When a free-standing 2D crystal of triclinic CuAsO2 in P-1 (3 layers) is calculated with HSE06+D3(BJ), the IP is 5.24 eV.
We ran r²SCAN on rhombohedral Ti5Ta3C4 in R3m and found that its DOS within ~0.4 eV of EF is 0.605 states/eV per atom.
We ran GGA-PBEsol on trigonal Ti6Al2O in P-3m1 and found that its lowest zone-center optical phonon frequency (negative if imaginary) is 83.14 cm⁻¹.
When V_Mn[0] (next to 2 Co, 9 Ni and 1 Pt) in monoclinic Mn3Co2Pt2Ni5 in Pm (24-atom cell) is calculated with optPBE-vdW, the DOS within ~0.4 eV of EF is 1.365 states/eV per atom, the spin polarization ratio near the Fermi energy is -22.40 %, the net μ_spin per cell is 30.07 μB and the maximum spin magnetic moment on a single atom is 3.270 μB.
When Cu_i[0] in monoclinic Cs2NaVO4 in P21/m (32-atom cell) is calculated with DFT-LDA, the net μ_spin per cell is 1 μB and the maximum spin magnetic moment on a single atom is 0.370 μB.
We ran GGA-PBEsol on monoclinic Sc2PdZn5 in P21/m and found that its DOS within ~0.4 eV of EF is 0.458 states/eV per atom.
We ran GGA-PBEsol on Co substituting for Pd (next to 6 Hg and 3 La) in LaPdHg in P31m (1 in 9) and found that its ΔE_sub is 1.67 eV.
When hexagonal CaIrSn in P-62m is calculated with r²SCAN+SOC, the computed band-gap energy is 0.00 eV.
We ran HISS on V_Na[0] (site 2 of 2) in monoclinic Na2ScCrSe4 in P2/m (32-atom cell) (remark: doubtful: the moment doesn't fit the electron count, so bands are partly filled on this k-mesh) and found that its computed largest gap near EF is 1.529 eV, its computed E_gap (HOMO-LUMO) is 0.000 eV, its net μ_spin per cell is 12 μB and its maximum spin magnetic moment on a single atom is 3.217 μB.
When Te_Ge in FeSi-type RuGe (1 in 16) is calculated with WC, the computed E_gap (HOMO-LUMO) is 0.000 eV.
We ran rVV10 on monoclinic W4SiSe7 in C2/m (middle pair) and found that its E_int of the pair (< 0 for attraction) is -0.310 eV.
We ran GGA-PBEsol on tetragonal ScCo4Sb2 (100) in P42/mnm (10.9 Å film) and found that its net magnetic moment μ is 0.74 μ_B/atom.
We ran GGA-PBEsol on Cu_Zn in orthorhombic Cd2ZnSSe2 in Cmc21 (1 in 6) (remark: doubtful) and found that its ΔE_sub is 1.68 eV.
We ran GGA-PBEsol on tetragonal Cs2SnCl2I2 in I4/mmm and found that its atomic volume is 41.1 Å3/atom.
When rhombohedral Sc4Ir3 (0001) in R-3m (7.3 Å film) is calculated with GGA-PBEsol, the surface energy γ is 1.17 J/m^2.
When Cd2Hg4S3Se3 in Cm is calculated with GGA-PBEsol, the ΔEf is -0.31 eV per atom.
When O3-LiMoO2 is calculated with SOGGA (remark: doubtful: it includes the strain energy of another functional's geometry), the ΔEf is -1.93 eV per atom.
When trigonal Pt7Ag2 in P-31m is calculated with rev-vdW-DF2, the DOS within ~0.2 eV of EF is 1.175 states/eV per atom.
We ran HSE on Ru substituting for Fe (site 1 of 2) in FeSi2 in Cmce (1 in 8) and found that its ΔE_sub is -1.56 eV.
We ran GGA-PBEsol on monoclinic Mo2PtPd6 (100) in C2/m (11.0 Å film) and found that its surface energy γ is 2.08 J/m^2.
When trigonal MgPbSnS3 in P3m1 is calculated with r²SCAN, the cell parameter a is 3.989 angstrom and the unit-cell parameter c is 20.00 angstrom.
When Zr2TiPt2Ni in P21/m is calculated with BEEF-vdW, the DOS within ~0.4 eV of EF is 0.811 states/eV per atom.
When a neutral Ti vacancy in TiCu3Al2 in P63/mmc (48-atom cell) is calculated with r²SCAN, the average outward relaxation of the first-neighbor shell around the defect is -0.015 angstrom and the maximum host-atom displacement is 0.059 angstrom.
When orthorhombic AgAlO2 (100) in Pna21 (13.4 Å film) is calculated with v2-sregTM, the electron affinity χ is 4.66 eV.